monoclinic titanium tetrabromide by r2SCAN+rVV10 -> electric field gradient (EFG) V_zz at titanium nuclei 0.28 ×10²¹ V/m², quadrupole asymmetry parameter for titanium 0.48, magnitude of e²qQ/h at the Ti site 1.69 MHz, frequency of the uppermost Ti NQR line 0.354 MHz
Y2BC2 (I4/mmm) by r2SCAN -> electric field gradient (EFG) V_zz at carbon nuclei -0.93 ×10²¹ V/m², quadrupole asymmetry parameter for carbon 0.00
SrBeAs2 (Fmm2) by r2SCAN -> electric field gradient (EFG) V_zz at strontium nuclei -0.84 ×10²¹ V/m², quadrupole asymmetry parameter for strontium 0.37, magnitude of e²qQ/h at the Sr site 6.18 MHz, frequency of the uppermost Sr NQR line 1.02 MHz, electric field gradient (EFG) V_zz at beryllium nuclei -0.01 ×10²¹ V/m²
Ca3MnP3 (Imm2) by r2SCAN -> electric field gradient (EFG) V_zz at manganese nuclei 2.23 ×10²¹ V/m², quadrupole asymmetry parameter for manganese 0.83, magnitude of e²qQ/h at the Mn site 17.8 MHz, frequency of the uppermost Mn NQR line 4.84 MHz
SrZnBr₄ (I4₁/a, No. 88) by r2SCAN+rVV10 -> electric field gradient (EFG) V_zz at strontium nuclei 0.129 ×10²¹ V/m², quadrupole asymmetry parameter for strontium 0.00, magnitude of e²qQ/h at the Sr site 0.951 MHz, frequency of the uppermost Sr NQR line 0.159 MHz, electric field gradient (EFG) V_zz at zinc nuclei 2.18 ×10²¹ V/m², quadrupole asymmetry parameter for zinc 0.00
MgFeTi(PO4)3 (R3c) by r2SCAN+U -> electric field gradient (EFG) V_zz at magnesium nuclei -0.97 ×10²¹ V/m², quadrupole asymmetry parameter for magnesium 0.00, magnitude of e²qQ/h at the Mg site 4.67 MHz, frequency of the uppermost Mg NQR line 1.40 MHz, electric field gradient (EFG) V_zz at iron nuclei 1.57 ×10²¹ V/m², quadrupole asymmetry parameter for iron 0.00
RhZnGa (C2/m, No. 12) by r2SCAN -> electric field gradient (EFG) V_zz at gallium nuclei -4.60 ×10²¹ V/m², quadrupole asymmetry parameter for gallium 0.70, magnitude of e²qQ/h at the Ga site 19.0 MHz, frequency of the uppermost Ga NQR line 10.3 MHz
La₃Ru₂Al₃ (C2/m, No. 12) by r2SCAN -> electric field gradient (EFG) V_zz at ruthenium nuclei 19.2 ×10²¹ V/m², quadrupole asymmetry parameter for ruthenium 0.70, magnitude of e²qQ/h at the Ru site 213 MHz, frequency of the uppermost Ru NQR line 59.3 MHz
Sr3Cu2Sb4 (C2/m) by r2SCAN+rVV10 -> electric field gradient (EFG) V_zz at copper nuclei -4.33 ×10²¹ V/m², quadrupole asymmetry parameter for copper 0.70, magnitude of e²qQ/h at the Cu site 23.0 MHz, frequency of the uppermost Cu NQR line 12.4 MHz
Ca₂Nb₃Ge₄ (P2₁/c, No. 14) by r2SCAN -> electric field gradient (EFG) V_zz at calcium nuclei 1.45 ×10²¹ V/m², quadrupole asymmetry parameter for calcium 0.68, magnitude of e²qQ/h at the Ca site 1.43 MHz, frequency of the uppermost Ca NQR line 0.291 MHz
Zr₂Ir₃Pt₃ (Pmmm, No. 47) by r2SCAN -> electric field gradient (EFG) V_zz at zirconium nuclei 0.86 ×10²¹ V/m², quadrupole asymmetry parameter for zirconium 0.84, magnitude of e²qQ/h at the Zr site 3.66 MHz, frequency of the uppermost Zr NQR line 0.994 MHz
TiPd5 (Cmmm) by r2SCAN -> electric field gradient (EFG) V_zz at titanium nuclei 0.72 ×10²¹ V/m², quadrupole asymmetry parameter for titanium 0.98, magnitude of e²qQ/h at the Ti site 4.28 MHz, frequency of the uppermost Ti NQR line 0.822 MHz
Ba₃CaMo₂O₉ (C2, No. 5) by r2SCAN+U -> electric field gradient (EFG) V_zz at calcium nuclei -1.05 ×10²¹ V/m², quadrupole asymmetry parameter for calcium 0.96, magnitude of e²qQ/h at the Ca site 1.04 MHz, frequency of the uppermost Ca NQR line 0.200 MHz, electric field gradient (EFG) V_zz at molybdenum nuclei 4.99 ×10²¹ V/m², quadrupole asymmetry parameter for molybdenum 0.89
C₃₀H₂₄F₆N₈O₈S₂Zn (P-1, No. 2) by r2SCAN+rVV10 -> electric field gradient (EFG) V_zz at zinc nuclei -10.6 ×10²¹ V/m², quadrupole asymmetry parameter for zinc 0.34, magnitude of e²qQ/h at the Zn site 31.2 MHz, frequency of the uppermost Zn NQR line 9.16 MHz, electric field gradient (EFG) V_zz at sulfur nuclei 2.10 ×10²¹ V/m², quadrupole asymmetry parameter for sulfur 0.74
CdNp₄O₁₂ (C2/m, No. 12) by r2SCAN+U -> electric field gradient (EFG) V_zz at cadmium nuclei 20.4 ×10²¹ V/m², quadrupole asymmetry parameter for cadmium 0.08
Sr₂PbHfO₆ (P2₁/c, No. 14) by r2SCAN -> electric field gradient (EFG) V_zz at hafnium nuclei 2.49 ×10²¹ V/m², quadrupole asymmetry parameter for hafnium 0.52, magnitude of e²qQ/h at the Hf site 203 MHz, frequency of the uppermost Hf NQR line 42.3 MHz
Sr₂Rh₄Sb₃As (P-4m2, No. 115) by r2SCAN -> electric field gradient (EFG) V_zz at strontium nuclei -0.66 ×10²¹ V/m², quadrupole asymmetry parameter for strontium 0.37, magnitude of e²qQ/h at the Sr site 4.86 MHz, frequency of the uppermost Sr NQR line 0.800 MHz, electric field gradient (EFG) V_zz at arsenic nuclei -11.1 ×10²¹ V/m², quadrupole asymmetry parameter for arsenic 0.00
C7H9CuNO7P2 (P-1) by r2SCAN+rVV10 -> electric field gradient (EFG) V_zz at nitrogen nuclei 1.67 ×10²¹ V/m², quadrupole asymmetry parameter for nitrogen 0.55, magnitude of e²qQ/h at the N site 0.824 MHz, frequency of the uppermost N NQR line 0.731 MHz, electric field gradient (EFG) V_zz at copper nuclei -11.8 ×10²¹ V/m², quadrupole asymmetry parameter for copper 0.07
LaRu (Pnma, No. 62) by r2SCAN -> electric field gradient (EFG) V_zz at lanthanum nuclei -11.1 ×10²¹ V/m², quadrupole asymmetry parameter for lanthanum 0.41, magnitude of e²qQ/h at the La site 55.1 MHz, frequency of the uppermost La NQR line 11.6 MHz, electric field gradient (EFG) V_zz at ruthenium nuclei 4.44 ×10²¹ V/m², quadrupole asymmetry parameter for ruthenium 0.19
LaMg3Rh (P21/m) by r2SCAN -> electric field gradient (EFG) V_zz at lanthanum nuclei 7.66 ×10²¹ V/m², quadrupole asymmetry parameter for lanthanum 0.16, magnitude of e²qQ/h at the La site 38.2 MHz, frequency of the uppermost La NQR line 8.16 MHz, electric field gradient (EFG) V_zz at rhodium nuclei 15.3 ×10²¹ V/m², quadrupole asymmetry parameter for rhodium 0.48
Sr6Rh2Pd (P-31m) by r2SCAN -> electric field gradient (EFG) V_zz at strontium nuclei 5.08 ×10²¹ V/m², quadrupole asymmetry parameter for strontium 0.75, magnitude of e²qQ/h at the Sr site 37.5 MHz, frequency of the uppermost Sr NQR line 5.95 MHz, electric field gradient (EFG) V_zz at rhodium nuclei -0.41 ×10²¹ V/m², quadrupole asymmetry parameter for rhodium 0.00
La2YRhAl3Si2 (Amm2) by r2SCAN -> electric field gradient (EFG) V_zz at lanthanum nuclei -5.35 ×10²¹ V/m², quadrupole asymmetry parameter for lanthanum 0.62, magnitude of e²qQ/h at the La site 26.6 MHz, frequency of the uppermost La NQR line 5.48 MHz, electric field gradient (EFG) V_zz at yttrium nuclei 1.07 ×10²¹ V/m², quadrupole asymmetry parameter for yttrium 0.83
Sc₄Co₂CuGa (R-3m, No. 166) by r2SCAN -> electric field gradient (EFG) V_zz at cobalt nuclei -0.16 ×10²¹ V/m², quadrupole asymmetry parameter for cobalt 0.00, magnitude of e²qQ/h at the Co site 1.68 MHz, frequency of the uppermost Co NQR line 0.359 MHz, electric field gradient (EFG) V_zz at copper nuclei 0.18 ×10²¹ V/m², quadrupole asymmetry parameter for copper 0.00
Zn2Sn2As3P (C2) by r2SCAN+rVV10 -> electric field gradient (EFG) V_zz at zinc nuclei -1.55 ×10²¹ V/m², quadrupole asymmetry parameter for zinc 0.10, magnitude of e²qQ/h at the Zn site 4.58 MHz, frequency of the uppermost Zn NQR line 1.37 MHz, electric field gradient (EFG) V_zz at tin nuclei -0.86 ×10²¹ V/m², quadrupole asymmetry parameter for tin 0.10
MgCdIn2Cl6 (P4mm) by r2SCAN+rVV10 -> electric field gradient (EFG) V_zz at magnesium nuclei 0.34 ×10²¹ V/m², quadrupole asymmetry parameter for magnesium 0.00, magnitude of e²qQ/h at the Mg site 1.65 MHz, frequency of the uppermost Mg NQR line 0.494 MHz, electric field gradient (EFG) V_zz at cadmium nuclei -2.51 ×10²¹ V/m², quadrupole asymmetry parameter for cadmium 0.00
Mg₂CrPt₉ (P4/mmm, No. 123) by r2SCAN -> electric field gradient (EFG) V_zz at magnesium nuclei -0.03 ×10²¹ V/m², electric field gradient (EFG) V_zz at chromium nuclei 1.32 ×10²¹ V/m², quadrupole asymmetry parameter for chromium 0.70, magnitude of e²qQ/h at the Cr site 4.80 MHz, frequency of the uppermost Cr NQR line 2.59 MHz
Na₂HBO₂ (Cmcm, No. 63) by r2SCAN -> electric field gradient (EFG) V_zz at oxygen nuclei -6.29 ×10²¹ V/m², quadrupole asymmetry parameter for oxygen 0.32, magnitude of e²qQ/h at the O site 3.89 MHz, frequency of the uppermost O NQR line 1.15 MHz
CsNp₂Se₆ (C2/m, No. 12) by r2SCAN+rVV10 -> electric field gradient (EFG) V_zz at cesium nuclei -8.86 ×10²¹ V/m², quadrupole asymmetry parameter for cesium 0.11, magnitude of e²qQ/h at the Cs site 0.735 MHz, frequency of the uppermost Cs NQR line 0.157 MHz
BaCoSb₂ (Cmcm, No. 63) by r2SCAN+rVV10 -> electric field gradient (EFG) V_zz at barium nuclei -1.44 ×10²¹ V/m², quadrupole asymmetry parameter for barium 0.97, magnitude of e²qQ/h at the Ba site 8.23 MHz, frequency of the uppermost Ba NQR line 4.71 MHz, electric field gradient (EFG) V_zz at cobalt nuclei -2.80 ×10²¹ V/m², quadrupole asymmetry parameter for cobalt 0.39
Sc2Fe5AlB2 (P4/mbm) by r2SCAN -> electric field gradient (EFG) V_zz at scandium nuclei 1.09 ×10²¹ V/m², quadrupole asymmetry parameter for scandium 0.92, magnitude of e²qQ/h at the Sc site 5.81 MHz, frequency of the uppermost Sc NQR line 1.13 MHz, electric field gradient (EFG) V_zz at aluminum nuclei 0.94 ×10²¹ V/m², quadrupole asymmetry parameter for aluminum 0.00
CsTlSiTeSe₂ (C2/m, No. 12) by r2SCAN+rVV10 -> electric field gradient (EFG) V_zz at silicon nuclei 2.21 ×10²¹ V/m², quadrupole asymmetry parameter for silicon 0.91, electric field gradient (EFG) V_zz at tellurium nuclei -44.3 ×10²¹ V/m², quadrupole asymmetry parameter for tellurium 0.72
C₁₄H₁₆CdN₂O₆S (C2/c, No. 15) by r2SCAN+rVV10 -> electric field gradient (EFG) V_zz at sulfur nuclei -0.80 ×10²¹ V/m², quadrupole asymmetry parameter for sulfur 0.69, magnitude of e²qQ/h at the S site 1.33 MHz, frequency of the uppermost S NQR line 0.719 MHz